DFT results

We ran r2SCAN+rVV10 on a surface Co atom (bonded to 9 Co, and to S of the adsorbate; level with the adsorbate-free surface's top heavy atom) beside reacted MeSO3H (split into CH3O2S (on Co) and OH (on Co)) on Co(0001) (clean surface) (at a coverage of 1.19/nm²) (remark: other products may be lower) and found that its lower end of the Co–Co bond-length range is 2.36 Å, its upper end of the Co–Co bond-length range is 2.61 Å and its surface–adsorbate Co–S bond length is 2.11 Å.